Computed values

* pyrite-type iridium(IV) oxide, (001) biaxial strain, ε = -1.5%: DFT (r2SCAN) density of states within about 0.4 eV of the Fermi level 0.614 states/eV per atom, energy relative to the unstrained cell 7.258 meV/atom, mean in-plane stress, positive in tension -7.723 GPa